Calculated properties

crystal, space group, case, theory, remark, electron work function [eV]
In3AuSr3Ge2 (10-10), P-62m, 6.5 Å film, DFT (PBEsol), -, 3.14
NiMn2Cr (110), Fm-3m, 4.0 Å film, r2SCAN meta-GGA, -, 4.18
CaAs2, Pnma, "(001) surface, 5.2 Å film", mBEEF, -, 3.67
NiHf6Se2 (10-10), P-62m, 12.7 Å film, DFT (PBEsol), -, 3.82
RhCu5, R32, "(10-10) surface, 6.4 Å film", DFT (PBEsol), -, 4.66
Al6Ti (100), C2/m, 14.2 Å film, HSEsol, -, 3.89
Ga4Zn3Mg2 (110), Fmmm, 4.4 Å film, HISS, "doubtful: the cells may differ in a second way, such as a distortion that only some of them made, so their differences needn't come from the stated change", 4.21
Y6CSe3S2 (010), C2/m, 5.8 Å film, BEEF-vdW, -, 3.15
MoTaS2Se2, P2/m, "nanosheet, 1 layer", N12, doubtful, 5.70
NiRhSrSb2 (100), P4/nmm, 6.7 Å film, DFT (PBEsol), -, 3.86
ReInSr2O6 (010), P2_1/c, 8.6 Å film, DFT (PBEsol), -, 3.89
PdRhLa4 (101), P4/mcc, 7.1 Å film, HSEsol, -, 2.81
Y6SbTe3S2, C2/m, "(010) surface, 18.5 Å film", vdW-DF3-opt2, -, 3.21
lanthanum diantimonide (010), P2_1/c, 7.3 Å film, HISS, -, 3.67
Nb6Ta2Ti (001), C2/m, 20.1 Å film, r2SCAN meta-GGA, -, 3.88
Cu2Au3Pd3 (100), Immm, 7.8 Å film, r2SCAN meta-GGA, -, 5.05
Pt2Ta (001), Immm, 12.7 Å film, MVS, -, 5.02
PtTa (110), Pmma, 8.7 Å film, DFT (PBEsol), -, 4.53
GaCu7Si2 (100), I4/mmm, 7.9 Å film, DFT (PBEsol), -, 4.70
BiSnPt2, -, "(001) thin film, about 15 Å thick ({10-10} on the underlying hexagonal axes), with P for the outermost Bi", DFT (PBEsol), -, 5.35
MnNbAs (10-10), P-62m, 22.3 Å film, DFT (PBEsol), not the ground state; doubtful, 4.01
NiRu4 (001), Immm, 13.1 Å film, HSE06 hybrid DFT, -, 4.33
Nb2TiSnS8, -, nanosheet, HSE06 hybrid DFT, -, 5.92
NiCaSi2 (11-20), P6_3/mmc, 5.8 Å film, HSE06 hybrid DFT, -, 3.82